Calculated properties

Calculations on CrTl₅F₉ [Pmc2₁] with PBE+U yield a lattice parameter a of 7.873 Å, a lattice parameter b of 11.37 Å and a c lattice constant of 6.782 Å.